DFT results

* ordered Ta1.5Nb0.5V3Si3 (space group Amm2): DFT (PBEsol) E_form -0.7 eV atom⁻¹
* TiTa2Si2 (space group P4/mbm): optB88-vdW (remark: doubtful: it includes the strain energy of another functional's geometry) E_form -0.6 eV atom⁻¹
* Zr3Pt (space group Pm-3n): PET-OMAD-S (machine-learned potential) E_form -0.6 eV atom⁻¹
* K2BaCd2Te4 (space group C2/m): PBEsol+D3(BJ) (remark: doubtful: it includes the strain energy of another functional's geometry) E_form -0.9 eV atom⁻¹
* Ti3Mn3Cr2 (space group R-3m): DFT-LDA (remark: doubtful: it includes the strain energy of another functional's geometry) E_form -0.2 eV atom⁻¹
* ordered Ba0.5Sr0.5ZrO3 (space group Imm2): DFT (PBEsol) E_form -3.4 eV atom⁻¹
* TaNb2Mo3 (space group Pmma): r2SCAN+SOC (remark: doubtful: it includes the strain energy of another functional's geometry) E_form -0.1 eV atom⁻¹
* PbZn2CdSSe3 (space group Pmm2): BLYP E_form -0.7 eV atom⁻¹
* Cd3S2Se (space group Cc): r2SCAN meta-GGA E_form -0.8 eV atom⁻¹
* AgHgSCl (space group Pmma): BEEF-vdW E_form -0.4 eV atom⁻¹
* triclinic La2W2O9: DFT-LDA (remark: doubtful: it includes the strain energy of another functional's geometry) E_form -3.1 eV atom⁻¹ [expt.: formation enthalpy -3707 kJ/mol]
* FeCo2Ni2 (space group R3m): DFT-LDA (remark: doubtful: it includes the strain energy of another functional's geometry) E_form 0.1 eV atom⁻¹
* Mn4Co8ZnIn3 (space group Pm-3m): DFT-LDA E_form 0.1 eV atom⁻¹
* ordered MgTe0.5S2.5 (space group C2/c): revTPSS (remark: doubtful: it includes the strain energy of another functional's geometry) E_form -0.6 eV atom⁻¹
* Sc3Rh2PdGa3 (space group P-62m): r2SCAN meta-GGA E_form -0.9 eV atom⁻¹
* WVO4 (space group I41md): AM05 (remark: doubtful: it includes the strain energy of another functional's geometry) E_form -2.1 eV atom⁻¹